Calculated properties

When an In atom (neighbours O at 2.04, 2.09 and 2.30 Å; nearest metal Zn at 3.12 Å; 2.88 Å from the defect) with the most spin in its sphere at an O vacancy holding one H (charge 0; as H on metal; the missing O was bonded to 1 In, 1 Ga and 2 Zn; nearest metals Ga at 1.9 Å, Zn at 2.4 Å, Zn at 2.5 Å, In at 2.9 Å and Ga at 3.4 Å) in amorphous InGaZnO4 generated with a cooling rate of 270 K/ps is calculated with LAK on r2SCAN geometries (remark: a learned potential made the glass; this form is never the stable one in HSE06), the s-channel spin population in the atom's projector augmented-wave sphere is 0.208 electrons, the l = 1 projected spin population in the atom's PAW augmentation sphere is 0.115 electrons and the d contribution to the atomic spin moment inside the PAW sphere is -0.011 electrons. We ran DFT-r2SCAN on a Zn atom (neighbours O at 1.92, 1.94 and 1.96 Å; H at 1.63 Å; nearest metal Zn at 2.85 Å; 1.63 Å from the defect) at interstitial H (charge 0; as H on metal; nearest metals Zn at 1.6 Å, Zn at 1.7 Å, Zn at 2.8 Å, In at 2.9 Å and Zn at 3.4 Å) in amorphous In-Zn oxide (In:Zn = 1:3) (remark: a learned potential made the glass; the structure isn't a minimum in HSE06; this form is never the stable one in HSE06) and found that its s-channel spin population in the atom's projector augmented-wave sphere is -0.014 electrons, its l = 1 projected spin population in the atom's PAW augmentation sphere is -0.010 electrons and its d contribution to the atomic spin moment inside the PAW sphere is 0.109 electrons.